First-principles data

* Zn8Ge6IrSbO24 (P-1): r2SCANh calculated energy band gap 1.68 eV